Computed values

Task: estimate the RS-DDH result for SiCl$_{3}$ (R$\bar{3}$) (under 8 GPa).
Answer: computed band gap 6.88 eV

Task: estimate the hybrid DFT (HSE06) result for LuVS4 (lutetium vanadium sulfide) (#15) (using the LuNbS4 cell parameters).
Answer: computed band gap 0.59 eV

Q: What does MN15-L give for ZnAl2SeS3 (Cm)?
A: The computed band gap is 2.94 eV.

Task: estimate the hybrid DFT (HSE06) result for Li2BaAsP (I4mm).
Answer: computed band gap 0.85 eV

Q: What does evGW0@r2SCAN give for Al$_{2}$MnTe$_{4}$ (I$\bar{4}$2m)?
A: The computed band gap is 2.56 eV.

Task: estimate the DFT (PBEsol) result for Cu$_{2}$AgLi$_{2}$ (I4/mmm).
Answer: computed band gap 0.00 eV

Task: estimate the CAM-B3LYP result for AuAgBa$_{2}$O$_{4}$ (C2/m).
Answer: computed band gap 5.76 eV

Task: estimate the DFT-LDA result for SbI$_{3}$Br$_{2}$Cl$_{6}$ (P$\bar{1}$) (under 6 GPa).
Answer: computed band gap 0.66 eV